## Ge4S2SeTe (Cm), sheet, 1 layer
DFT-LDA results
remark: doubtful
E<sub>vac</sub> − E<sub>VBM</sub>: 5.04 eV

## strontiofluorite (strontium fluoride), (110) slab, 10.2 Å thick film
DFT (PBEsol) results
E<sub>vac</sub> − E<sub>VBM</sub>: 6.48 eV
measured: SrF2 (Fm-3m): ionisation energy = 10.96 eV (printed as work function, counted from valence band top)

## AlIn<sub>2</sub>P<sub>3</sub>(010) surface (Cc, #9), 10.5 Å thick film
HSE06@PBE results
E<sub>vac</sub> − E<sub>VBM</sub>: 5.73 eV

## h-magnesium oxide(10-10) surface, 12.1 Å thick film
DFT (PBEsol) results
E<sub>vac</sub> − E<sub>VBM</sub>: 5.28 eV
measured: MgO (Fm-3m): ionisation energy = 9.1 eV (UPS)